formula  system  method  remark  oxygen-17 quadrupolar coupling C_Q [MHz]
non-crystalline InGaZnO₄  O atom (bonded to 1 In, 1 Ga and 2 Zn; 2.93 Å from the defect) at interstitial H (charge -1; as H on metal; nearest metals Ga at 1.7 Å, Zn at 1.8 Å, Ga at 2.9 Å, Zn at 2.9 Å and Ga at 3.2 Å)  HSE06 on r2SCAN geometries  such values missed their lab check; a learned potential made the glass; usually not the lowest form at this charge  3.05